Calculated properties

Q: What does HSE06 give for Hf-site Al paired with Hf-site Ti (Al_{Hf}–Ti_{Hf}) in HfO2 in Pca21, orthorhombic (charge 0, spin 1/2, about C1 symmetry, nucleus: Ti with 7 O at 1.84 to 2.70 Å, part of the defect, 2.7 Å from the atom with the most spin) (remark: transition-metal guests' couplings missed their lab check; a lower, rearranged state exists; the electron may be partly the host's own)?
A: The ⁴⁷Ti isotropic hyperfine coupling constant is 1.03 MHz and the dipolar hyperfine constant T for ⁴⁷Ti (A∥ = a_iso + 2T) is -0.08 MHz.